Simulation summary

At the mBJ level, orthorhombic Zn2MgO3 (No. 36) (+3% equibiaxial strain in (001)) shows a hole eff. mass (directional harmonic avg.) of 1.408 m_e.

At the PBEsol level, monoclinic GeHf5N8 (No. 6) (remark: doubtful) shows a hole eff. mass (directional harmonic avg.) of 1.700 m_e.

According to LDA, tetragonal PbMgO2 (No. 99) (remark: doubtful) has a hole eff. mass (directional harmonic avg.) of 0.976 m_e.

According to PBE, In2Ga4AlN7 (Imm2) has a hole eff. mass (directional harmonic avg.) of 0.385 m_e.

According to LAK, monoclinic ordered AlP0.375As0.625 (No. 3) has a hole eff. mass (directional harmonic avg.) of 0.331 m_e.

According to PW91, rhombohedral AlBiO3 (No. 160) (-0.75% uniaxial deformation along [11-20]) has a hole eff. mass (directional harmonic avg.) of 1.408 m_e, an energy relative to the unstrained structure of 0.299 meV atom⁻¹ and a σ (uniaxial, tension positive) of -1.042 GPa.

According to LDA, trigonal Ge2BiAsTe5 (No. 156) (remark: doubtful: the gap is so narrow that the bands may be inverted) has a hole eff. mass (directional harmonic avg.) of 0.054 m_e.

According to PBE+D3, rock-salt CaS (No. 225) (+0.75% equibiaxial strain in (001)) has a hole eff. mass (directional harmonic avg.) of 0.499 m_e, an energy relative to the unstrained structure of 1.135 meV atom⁻¹ and an average in-plane stress (tensile positive) of 1.036 GPa.

According to r²SCAN+rVV10, monoclinic Ga2InSc3N6 (No. 8) has a hole eff. mass (directional harmonic avg.) of 0.698 m_e.

According to PBE+U, Li2VNbO6 (R-3) has a hole eff. mass (directional harmonic avg.) of 1.968 m_e.

At the PBEsol+D3(BJ) level, orthorhombic TeF4 (No. 19) (+1.5% [001]/[010] shear strain) shows a hole eff. mass (directional harmonic avg.) of 0.684 m_e.

According to mBJ, CSiO4 (I41md) (+2.4% uniaxial strain along [110], other dimensions held) has a hole eff. mass (directional harmonic avg.) of 2.801 m_e.

At the PBE+D3(BJ) level, triclinic ordered InSe0.25S0.75 (No. 1) (+0.75% equibiaxial strain in (001)) shows a hole eff. mass (directional harmonic avg.) of 0.310 m_e, an energy relative to the unstrained structure of 0.455 meV atom⁻¹ and an average in-plane stress (tensile positive) of 0.447 GPa.

At the revPBE+D3(BJ) level, CdZn2S3 (P3m1) (-1.2% uniaxial strain along [1-100]) shows a hole eff. mass (directional harmonic avg.) of 0.532 m_e.

According to PBEsol, cubic TiSrO3 (No. 221) (remark: doubtful) has a hole eff. mass (directional harmonic avg.) of 1.122 m_e.

According to r²SCAN+D3(BJ), ZrTiS3Se (P3m1) (remark: doubtful: the gap is so narrow that the bands may be inverted) has a hole eff. mass (directional harmonic avg.) of 0.184 m_e.

At the AM05 level, orthorhombic AlInScN3 (No. 44) (uniaxial [001] strain of +2.4%, laterally clamped) shows a hole eff. mass (directional harmonic avg.) of 0.470 m_e.

At the WC level, tetragonal ZnCd2MgSe4 (No. 82) (-2.4% equibiaxial strain in (001)) shows a hole eff. mass (directional harmonic avg.) of 0.256 m_e.

At the PBEsol level, monoclinic Ta2Sc5LuO14 (No. 5) shows a hole eff. mass (directional harmonic avg.) of 1.775 m_e.

At the LDA level, tetragonal AlIn5P6 (No. 115) (remark: doubtful: the result may owe much to the strain of another method's geometry) shows a hole eff. mass (directional harmonic avg.) of 0.148 m_e.

At the mBJ level, monoclinic Cu5Ag3O4 (No. 5) shows a hole eff. mass (directional harmonic avg.) of 0.842 m_e.

According to PBE+D3, tetragonal ZnBaAsF (No. 129) (remark: doubtful: the gap is so narrow that the bands may be inverted) has a hole eff. mass (directional harmonic avg.) of 0.388 m_e.

At the PBEsol level, rhombohedral ordered Ge0.2Si0.8 (No. 160) (+1.5% equibiaxial strain in (0001)) shows a hole eff. mass (directional harmonic avg.) of 0.203 m_e, an energy relative to the unstrained structure of 5.697 meV atom⁻¹ and an average in-plane stress (tensile positive) of 2.965 GPa.

According to PBEsol, MgCdTe2 (R3m) has a hole eff. mass (directional harmonic avg.) of 0.259 m_e.

At the r²SCAN+rVV10 level, trigonal ordered Ga0.625Al0.375N (No. 156) shows a hole eff. mass (directional harmonic avg.) of 0.804 m_e.

At the rSCAN level, ScAl3O6 (R3) (-1% biaxial strain in the (0001) plane) (remark: doubtful) shows a hole eff. mass (directional harmonic avg.) of 2.886 m_e.

At the revPBE+D3(BJ) level, monoclinic Na2CO3 (+1.2% equibiaxial strain in (100)) (remark: doubtful) shows a hole eff. mass (directional harmonic avg.) of 2.961 m_e.

At the LDA level, trigonal Pt2Sn2S7Se (No. 156) (-0.75% equibiaxial strain in (0001)) shows a hole eff. mass (directional harmonic avg.) of 1.377 m_e.

According to PBE, hexagonal Cs3Cl2I (No. 187) has a hole eff. mass (directional harmonic avg.) of 2.250 m_e.

At the rev-vdW-DF2 level, rhombohedral SnZnS2 (No. 160) shows a hole eff. mass (directional harmonic avg.) of 0.645 m_e.

At the r²SCAN level, trigonal ordered Cs0.5Li0.5I (No. 164) (remark: doubtful) shows a hole eff. mass (directional harmonic avg.) of 1.076 m_e.

At the LAK level, LuGa2AlO6 (Cm) (remark: doubtful) shows a hole eff. mass (directional harmonic avg.) of 2.946 m_e.